DFT results

* Cs2PbTe3 (C2/m): r2SCAN+rVV10 formation energy -0.8 eV/atom